First-principles data

At the r2SCAN level, the Si–vacancy complex (Si_In–V_In) in zinc-blende InP (F4̄3m) (charge -2, Cs symmetry) (remark: further local modes may be missing) shows a Si–P separation averaged over 4 neighbours of the defect's silicon atom (64-site supercell, single-k-point sampling) of 2.311 Å and a net μ_spin of 0 μ_B.

At the harmonic transition-state theory on r²SCAN+rVV10//rev-vdW-DF2 level, the reaction SiH2N(C(CH3)(NCH3))(CH3)* → SiHN(C(CH3)(NCH3))(CH3)* + H* on Rh(111) (remark: the same calculation in rev-vdW-DF2 missed its lab check on barriers; no saddle was found on the path; the slab's lower magnetic state isn't used; a reactant or product has no intact minimum) shows a log10 kb (s⁻¹ per site, unit coverages) at 300 °C of 12.1.